Simulation summary

According to RPBE ΔSCF on r²SCAN+rVV10 geometries, a surface Cu atom (bonded to 9 Cu, and to O of the adsorbate; 0.1 Å above the adsorbate-free surface's top heavy atom) beside intact adsorbed H2O2 on bare (111)-oriented copper surface (surface concentration Γ = 1.14 nm⁻²) (remark: at best metastable, as a reacted form is lower) has a core-level Cu 2p3/2 binding energy (from the Fermi level, calibrated to one measured line) of 932.46 eV and a core-level Cu 2p3/2 binding-energy shift (relative to the substrate's own line) of -0.35 eV.